First-principles data

Q: What does r2SCAN give for a sheet of Mn2PAsS6 (remark: doubtful)?
A: The work function is 4.91 eV.

Q: What does PBE give for tetragonal NaAlSi2N4 (I-4, no. 82)?
A: The volume is 10.6 Å³/atom.

Q: What does PBE give for hexagonal Fe6GaBi (P-6m2, no. 187) (antiferromagnetic order between adjacent (0001) planes) (remark: doubtful: it includes the strain energy of another functional's geometry)?
A: The energy relative to the ferromagnetic start is 163.3 meV per Fe atom.

Task: estimate the PET-MAD-S 1.6 (machine-learned potential) result for tetragonal CaMgH4 (P4/mmm, no. 123).
Answer: elastic constant C11 94.06 GPa, elastic constant C12 28.12 GPa, elastic constant C13 11.27 GPa, elastic constant C33 129.0 GPa and elastic constant C44 -68.82 GPa

Q: What does LDA give for orthorhombic Fe2CoNiB2 (Fmm2, no. 42)?
A: The density of states within about 0.2 eV of the Fermi level is 1.134 states/eV per atom, the spin polarisation near the Fermi level is -39.36 % and the largest spin moment on one atom is 1.038 μB.

Task: estimate the PBE result for rhombohedral BAlSb2 (R3m, no. 160) (biaxially strained by -0.5% in the (0001) plane).
Answer: density of states within about 0.2 eV of the Fermi level 0.053 states/eV per atom, energy relative to the unstrained cell 0.491 meV/atom and mean in-plane stress, positive in tension -0.652 GPa

Task: estimate the PBE result for a sheet of ordered NbS1.5Se0.5 (in the Mo2S3Se lattice).
Answer: density of states within about 0.2 eV of the Fermi level 0.810 states/eV per atom

Task: estimate the r2SCAN result for a sheet of ReSeTe.
Answer: density of states within about 0.2 eV of the Fermi level 0.323 states/eV per atom